Computed values

SiH₂Cl₂ on Ni/Si-terminated NiSi(111) in the presence of preadsorbed CH₂CHCH₂ (1.7 × 10¹⁴ cm⁻²), surface cell area 1.16 nm² | optB88-vdW//rev-vdW-DF2 (remark: the same calculation in rev-vdW-DF2 missed its lab check on clean surfaces) | adsorption energy (negative if bound) -0.53 eV | change in adsorption energy from the clean surface (positive if weaker) -0.04 eV
a free-standing (001) film of 6 cation layers cut from monoclinic (P21/c) ZrO2, 2×1 cell, bare, doped with 2 La for Zr and 1 O vacancy per 54 Å² cell, dopants in the outermost cation layer | one-shot HSE06 on r²SCAN+rVV10 orbitals and geometries (remark: not checked against measurements; includes a lasting rearrangement of the host; the k-mesh can miss a band edge) | ionisation energy (face near the dopants) 6.73 eV | ionisation energy (far face) 8.84 eV | electron affinity (face near the dopants) 1.26 eV | electron affinity (far face) 3.37 eV | calculated band gap (counting any surface states) 5.5 eV
hexagonal boron nitride, oxygen–silicon complex (O_N–Si_B), at the measured lattice, charge -1, spin 1/2, about C1 symmetry, nucleus: B with 3 N at 1.43 to 1.47 Å, 2.87 Å from the atom with the most spin | HSE06 hybrid DFT (remark: this charge is never the stable one; in a test radical the isotropic part was over 25% off the all-electron value) | isotropic ¹¹B hyperfine coupling a 7.42 MHz | axial ¹¹B hyperfine coupling b (A∥ = a + 2b) 0.77 MHz
AlN(10-10) with one OH on each surface Al atom and one H on each surface N atom, Mo atom (bonded to 2 O and 2 Cl, and to 2 O of the surface) of intact adsorbed MoO2Cl2, surface coverage 1.08 nm⁻² | HSE06 ΔSCF on r²SCAN+rVV10 geometries (remark: not checked against measurements; the surface is metastable, as it has a lower form; less sure, as electrons probably drifted into a level that the hole pulls down; less sure for a transition metal in a compound) | core-level Mo 3d5/2 binding-energy shift (relative to Mo bonded to 2 O and 2 Cl in gaseous MoO2Cl2) -2.23 eV
porous OSG (SiCOH) with CH3/Si = 2/3 (Si₂₇C₁₈O₄₅H₅₄ cell), reaction Si-O + CH3OH → Si-OCH3 + H-O of one molecule with one Si-O bond, attack at the Si of one SiO4 unit, 1.61 Å bond taken as typical, leaving O shared by 2 Si with a bridging angle of 143° | r²SCAN+rVV10 (remark: not checked against measurements; the glass is a bond-switching model) | energy of the molecule beside the bond before it reacts (relative to the free gas and the empty glass) -0.52 eV
hydrogenated amorphous silicon carbonitride (SiCN:H) with 21% H (modelled as Si46N32C26H28), reaction Si-C + H2 → Si-H + H-C of one molecule with one Si-C bond, at the bond with the lowest transition state found | rev-vdW-DF2 on r²SCAN+rVV10 geometries (remark: barely checked against measurements; the glass is a bond-switching model; this glass's gap and easiest reactions may be those of defects; probably about 0.2 eV too low, to judge by coupled cluster on molecules) | activation barrier (from the molecule's lowest state beside the bond) 1.40 eV
silicon, sulfur–tellurium complex (S_Si–Te_Si), most stable configuration of each charge state | DD-r²SCAN | relaxation volume (charge +2, Fermi level at the valence band top) 13.5 Å³ | relaxation volume (charge +2, Fermi level at the conduction band bottom) 8.0 Å³ | slope of the formation energy with tensile biaxial strain in the (001) plane (charge +2, Fermi level at the valence band top) -105 meV/% | slope of the formation energy with tensile strain under uniaxial stress along [110] (charge +2, Fermi level at the valence band top, minimum over orientations) -101 meV/% | slope of the formation energy with tensile strain under uniaxial stress along [110] (charge +2, Fermi level at the valence band top, maximum over orientations) 3 meV/%
SnSSe-on-GaSe bilayer, AbbA CaB stacked, with the SnSSe layer ordered S-Sn-Se upward, bottom-up stacking notation, uppercase anions, strained into a commensurate 1×1 cell | rev-vdW-DF2 with spin-orbit coupling (remark: not checked against measurements) | valence band maximum relative to the vacuum above (at 0.25 of the way from Γ to K) -5.644 eV | share of the valence band maximum on layer 1 from the bottom 89 % | share of the valence band maximum on layer 2 from the bottom 11 % | conduction band minimum relative to the vacuum above (at M) -5.368 eV | share of the conduction band minimum on layer 1 from the bottom 2 % | share of the conduction band minimum on layer 2 from the bottom 98 %